| formula | symmetry | theory | result |
|---|---|---|---|
| tetragonal InFeSc2 | P4/mmm | PBEsol | DOS within ~0.2 eV of E_F 0.416 states/eV per atom; avg. Fermi velocity v_F 4.305 10⁵ m/s |
| trigonal CaRbSbI6 | P312 | HSE06 | volume 49.8 Å³/atom |